Simulation summary

C13H12AgN3O3 (P-1); r²SCAN+rVV10; electron effective mass m$_{n}$* (density of states): 8.1 m_0; electron effective density of states (Nc) at 300 K: 5.8e+20 cm^-3; energy separation to the next conduction band: 0.03 eV; valence-band hole effective mass: 12 m_0; m$_{dh}$*: 12 m_0; N$_{v}$ at 300 K: 1.1e+21 cm^-3
Al$_{5}$ZnSc$_{2}$ (Pbam); DFT-r2SCAN; resistivity × MFP, worst axis: 16.8 ×10⁻¹⁶ Ω m²
La2Ru3Si5 (Ibam); DFT-r2SCAN; volume: 17.4 Å³/atom
Pd$_{2}$Ba$_{4}$Si$_{21}$ (Ama2); DFT-r2SCAN; volume: 20.8 Å³/atom
As$_{3}$P (Pmm2); DFT-r2SCAN; reflectivity for light of wavelength 450 nm: 59 %; reflectivity for light of wavelength 550 nm: 57 %; reflectivity for light of wavelength 633 nm: 56 %; reflectivity for light of wavelength 650 nm: 56 %
GaCa$_{4}$P (P4/mmm); DFT-r2SCAN; unscreened Drude plasma frequency ħω_p: 1.18 eV; first (lowest) plasmon energy: 11.55 eV; solar absorptance of an opaque sample: 67 %; T$_{lum}$ (film thickness 10 nm): 53 %; hyperbolic bandwidth: 0.00 eV; average interband contribution to Im(ε) in the 800–2500 nm range: 8.3
Ir$_{2}$ZnSe$_{4}$ (Fd-3m); DFT-r2SCAN; second-order elastic constant C$_{11}$: 153 GPa; second-order elastic constant C$_{12}$: 74.7 GPa; second-order elastic constant C$_{44}$: 48.7 GPa
Mg$_{3}$CaO$_{4}$ (Cmmm); DFT-r2SCAN; average volume of calcium atoms by Bader partitioning: 10.2 Å3; average volume of magnesium atoms by Bader partitioning: 4.8 Å3; average volume of oxygen atoms by Bader partitioning: 14.8 Å3
FeRu5Al4 (P4/mmm); DFT-r2SCAN; compression modulus: 224 GPa
Al$_{2}$Ag$_{5}$Mg (I4/mmm); DFT-r2SCAN; Ag 4d PDOS at E$_{F}$ (states/eV/Ag atom): 0.035; Al 3p PDOS at E$_{F}$ (states/eV/Al atom): 0.35
SrFe$_{2}$O$_{7}$B$_{2}$ (R32); DFT-HSE06; calculated E$_{g}$ (direct): 4.56 eV
Ni15Al4Si (P4/mmm); DFT-r2SCAN; formation enthalpy: -0.43 eV/atom